Within DFT-LDA, the (1 0 0) surface of SrO2 (strontium oxide) (#63) (12.9 Å thick film) (remark: doubtful: it includes the strain energy of another functional's geometry) is found to have a surface energy of 0.49 J/m2.
Within HISS, the (1 1 0) surface of Ca2AgN (calcium silver nitride) (#63) (10.4 Å thick film) is found to have a work function of 2.53 eV.